r2SCAN+rVV10 run on a single Hf adatom on Al(110) (remark: the adatom is metastable, as it's lower once it enters or rearranges the surface) finished: shortest distance to an Al atom at the most stable adsorption site = 2.72 angstrom, vertical distance above the outermost atom of the clean surface, at the minimum-energy site = 1.42 angstrom, q_Bader at the most stable adsorption site = 0.29 e, adatom spin moment magnitude (Hirshfeld) at the preferred adsorption site = 0.00 μ_B